At the r²SCAN+rVV10 level, Mo2O6·H2O (space group P2_1) shows a lowest optical vibration of 72 cm⁻¹ and a highest vibration at Γ, with the longitudinal shift of 3648 cm⁻¹. At the r²SCAN+rVV10 level, TiPdS2 (space group P3m1) shows a lowest optical vibration of 67 cm⁻¹ and a highest vibration at Γ, with the longitudinal shift of 375 cm⁻¹. At the r²SCAN+rVV10 level, Sn2TlCsTe4 (space group I222) shows a lowest optical vibration of -21 cm⁻¹ and a highest vibration at Γ, with the longitudinal shift of 183 cm⁻¹. According to r²SCAN+rVV10, Rb3BiBr6 (space group P42/m) has a lowest optical vibration of 11 cm⁻¹ and a top vibration frequency of 173 cm⁻¹. According to r²SCAN+rVV10, ZrBa2SeS3 (space group Immm) has a lowest optical vibration of 18 cm⁻¹ and a highest vibration at Γ, with the longitudinal shift of 431 cm⁻¹. According to r²SCAN+rVV10, CuKI2 (space group I4/mcm) has a lowest optical vibration of 48 cm⁻¹, a highest vibration at Γ, with the longitudinal shift of 157 cm⁻¹ and a frequency of Cu in step with its own copies of 98 cm⁻¹. At the r²SCAN+rVV10 level, ordered Rb0.5Na0.5AlSe2 (space group I422) shows a lowest optical vibration of -38 cm⁻¹ and a highest vibration at Γ, with the longitudinal shift of 410 cm⁻¹. At the r²SCAN+rVV10 level, TlNaCO3 (space group C2/m) shows a lowest optical vibration of -20 cm⁻¹ and a highest vibration at Γ, with the longitudinal shift of 1475 cm⁻¹. At the r²SCAN+rVV10 level, TlCsTe2 (space group I-4m2) shows a lowest optical vibration of 39 cm⁻¹ and a highest vibration at Γ, with the longitudinal shift of 149 cm⁻¹. According to r²SCAN+rVV10, Janus SnSeS (space group P3m1) has a lowest optical vibration of 145 cm⁻¹ and a highest vibration at Γ, with the longitudinal shift of 329 cm⁻¹. According to r²SCAN+rVV10, Zr3Na2H4O5 (space group R3m) has a lowest optical vibration of -13 cm⁻¹ and a highest vibration at Γ, with the longitudinal shift of 1480 cm⁻¹. According to r²SCAN+rVV10, ScBiPbSe4 (space group P2/m) has a lowest optical vibration of 24 cm⁻¹ and a highest vibration at Γ, with the longitudinal shift of 247 cm⁻¹. At the r²SCAN+rVV10 level, NbIrO2Cl4 (space group C2/m) shows a lowest optical vibration of -131 cm⁻¹ and a highest vibration at Γ, with the longitudinal shift of 937 cm⁻¹. At the r²SCAN+rVV10 level, NaClO2 (space group C2/c) shows a lowest optical vibration of 82 cm⁻¹, a highest vibration at Γ, with the longitudinal shift of 906 cm⁻¹, a total width of the hyperbolic ranges of 226 cm⁻¹ and a lowest polar vibration of 169 cm⁻¹. According to r²SCAN+rVV10, SnPbS2 (space group Pmc2_1) has a lowest optical vibration of 29 cm⁻¹ and a highest vibration at Γ, with the longitudinal shift of 297 cm⁻¹. According to r²SCAN+rVV10, Hg3Ta2SO4F10 (space group Fdd2) has a lowest optical vibration of 27 cm⁻¹ and a highest vibration at Γ, with the longitudinal shift of 1224 cm⁻¹. According to r²SCAN+rVV10, hafnium disulphide (space group Pnma) has a lowest optical vibration of 38 cm⁻¹ and a highest vibration at Γ, with the longitudinal shift of 408 cm⁻¹. According to r²SCAN+rVV10, MoVKO6 (space group Cm) has a lowest optical vibration of 89 cm⁻¹, a highest vibration at Γ, with the longitudinal shift of 1021 cm⁻¹ and a total width of the hyperbolic ranges of 626 cm⁻¹. According to r2SCAN meta-GGA, Ni5ThH (space group P3m1) has a lowest optical vibration of 64 cm⁻¹, a highest vibration at Γ, without the longitudinal shift of 1412 cm⁻¹ and a frequency of H in step with its own copies of 1327 cm⁻¹. At the r²SCAN+rVV10 level, BiNaSe2 (space group I4_1/amd) shows a lowest optical vibration of -69 cm⁻¹ and a highest vibration at Γ, with the longitudinal shift of 196 cm⁻¹. According to r²SCAN+rVV10, TlOCN (space group Ima2) has a lowest optical vibration of -37 cm⁻¹ and a highest vibration at Γ, with the longitudinal shift of 2220 cm⁻¹. At the r²SCAN+rVV10 level, HgPbBr4 (space group C2/m) shows a lowest optical vibration of 26 cm⁻¹, a highest vibration at Γ, with the longitudinal shift of 149 cm⁻¹ and a total width of the hyperbolic ranges of 83 cm⁻¹. According to r²SCAN+D4, titanium(IV) oxychloride (space group Imm2) has a lowest optical vibration of 138 cm⁻¹, a highest vibration at Γ, with the longitudinal shift of 944 cm⁻¹, a total width of the hyperbolic ranges of 482 cm⁻¹ and a lowest polar vibration of 162 cm⁻¹. According to r²SCAN+D4, LiICl2 (space group R-3m) has a lowest optical vibration of 75 cm⁻¹, a highest vibration at Γ, with the longitudinal shift of 312 cm⁻¹, a total width of the hyperbolic ranges of 91 cm⁻¹ and a lowest polar vibration of 89 cm⁻¹. At the r²SCAN+rVV10 level, calcium tetrafluoroberyllate (space group I4_1/amd) shows a lowest optical vibration of 65 cm⁻¹, a highest vibration at Γ, with the longitudinal shift of 973 cm⁻¹ and a total width of the hyperbolic ranges of 295 cm⁻¹. At the r²SCAN+rVV10 level, ZnLiCsSe2 (space group I-4m2) shows a lowest optical vibration of 63 cm⁻¹, a highest vibration at Γ, with the longitudinal shift of 393 cm⁻¹ and a frequency of Li in step with its own copies of 364 cm⁻¹. According to r²SCAN+rVV10, LuBa2RbS4 (space group Cmmm) has a lowest optical vibration of 60 cm⁻¹ and a top vibration frequency of 282 cm⁻¹. At the r²SCAN+rVV10 level, lead diiodide (space group Pnnm) shows a lowest optical vibration of 21 cm⁻¹ and a top vibration frequency of 126 cm⁻¹. At the r²SCAN+rVV10 level, elpasolite caesium sodium bismuth chloride shows a lowest optical vibration of -18 cm⁻¹ and a top vibration frequency of 287 cm⁻¹. At the r²SCAN+rVV10 level, ScLiSe2 (space group R-3m) shows a lowest optical vibration of 132 cm⁻¹, a highest vibration at Γ, with the longitudinal shift of 344 cm⁻¹ and a total width of the hyperbolic ranges of 41 cm⁻¹. According to r²SCAN+rVV10, SrRa2Cl6 (space group Immm) has a lowest optical vibration of 48 cm⁻¹ and a top vibration frequency of 207 cm⁻¹. According to r²SCAN+rVV10, Pb2KSbTe4 (space group C2/m) has a lowest optical vibration of 28 cm⁻¹ and a highest vibration at Γ, with the longitudinal shift of 157 cm⁻¹.